Calculated properties

Task: estimate the HSE result for the In–Al complex (In_Hf–Al_Hf) in monoclinic HfO2 [P2_1/c] (charge -1, spin 1/2, about C1 symmetry, nucleus: Hf with 7 O at 2.04 to 2.25 Å, 6.69 Å from the atom with the most spin) (remark: this charge is never the stable one; the isotropic part lacks core polarization).
Answer: principal component of A(¹⁷⁷Hf) with the smallest absolute value 1.09 MHz, intermediate-magnitude principal value of the ¹⁷⁷Hf hyperfine tensor 1.11 MHz and ¹⁷⁷Hf HFC principal value Aii (greatest in magnitude) 1.66 MHz